Pt3Si (I4/mcm): theory against experiment

Lattice constant a: calculated: DFT-r2SCAN 5.489 Å | experiment: 5.46 Å (U3Si type)
Lattice constant c: calculated: DFT-r2SCAN 7.818 Å | experiment: 7.86 Å (U3Si type)